Simulation summary

When K2 Pd1 S2 (Cmc2₁, No. 36) is calculated with DFT-LDA (remark: doubtful: it includes the strain energy of another functional's geometry), the formation energy from the elements is -1.01 eV atom⁻¹.